Simulation summary

When Si2SeS [C2] is calculated with DFT-r2SCAN (remark: doubtful: it includes the strain energy of another functional's geometry), the mixing energy relative to SiS and SiSe in the C2/m structure is 0.422 meV per atom.